DFT results

compound  symmetry  case  functional  result
LaPtGa₂Al₄  P4/mmm, no. 123  (102) surface plane, terminated by Al over Ga  DFT-r2SCAN  work function 4.3 eV
α-V₂O₅  Pmmn, no. 59  (001) surface plane, terminated by O over V  r2SCAN+rVV10  direction-averaged surface stress (tensile positive) 0.9 N/m
La₄Pd₁₀In₂₁  C2/m, no. 12  (001) surface plane, terminated by half a plane of In over In  DFT-r2SCAN  direction-averaged surface stress (tensile positive) 1.1 N/m
BeCdSi₂P₄  I4̄, no. 82  Cr_Cd center  r2SCAN with HSE06 band edges  zero-phonon line for electron capture in charge state +1 1.34 eV; relaxation energy for electron capture in charge state +1 0.14 eV; average phonon energy for electron capture in charge state +1 42 meV; lower bound on the HR factor for electron capture at charge +1 3.4; classical barrier for nonradiative electron capture in the +1 charge state 2.52 eV; vertical emission energy for radiative electron capture by the +1 state 1.20 eV
Ca₄MgS₅  Immm, no. 71  (105) surface plane, terminated by Ca₄MgS₅ over Ca₄MgS₅, from the bulk band edges  DFT-HSE06  electron affinity 1.9 eV
BaCaSiS₄  P2₁/m, no. 11  (010) surface plane, terminated by half a plane of S over BaCaSiS₂  r2SCAN+rVV10  E_surf 0.5 J/m^2
rutile-type CoF₂  -  (100) surface plane, terminated by F over Co, from the bulk band edges  r2SCAN+U  ionization potential 7.7 eV
2H-WS2  P63/mmc  interstitial Na  r2SCAN+rVV10 with HSE06 band edges  (0/+) donor level above the valence band 1.50 eV; (0/+) donor level below the conduction band 0.08 eV
Ti₀.₇₅Ir₀.₂₅O₂  Pbca, no. 61  random-alloy phase  DFT-r2SCAN  avg. NN spacing (Ti–O) 1.97 Å; avg. NN spacing (Ir–O) 1.99 Å
Cu₂MgSiS₄  Pmn2₁, no. 31  (120) surface plane, terminated by CuS over Mg, S and S, from the bulk band edges  DFT-r2SCAN  electron affinity 2.8 eV
TmNiC₂  Amm2, no. 38  Va_Ni (q = 0) center, Ni-rich  DFT-r2SCAN  E_f 1.9 eV
Mn₃Al₅  I4/mmm, no. 139  (114) surface plane, terminated by Mn₃Al₅ over Mn₃Al₅  DFT-r2SCAN  work function 4.5 eV